{"compound": "clean AlAs(110) surface", "system": "reaction Mg(C5H5)2(g) → MgC5H5* + C5H5* (dissociative adsorption; MgC5H5 goes to the As atom and C5H5 to the Al atom) at two bonded surface atoms (bare Al and bare As), A = 1.36 nm² per surface cell", "method": "r2SCAN+rVV10", "remark": "the saddle covers only part of the step", "change in activation energy on including ZPE, with the adsorbed state as the initial state [eV]": -0.02, "ΔE_ZPE of the TS with respect to the separated reactants [eV]": -0.01}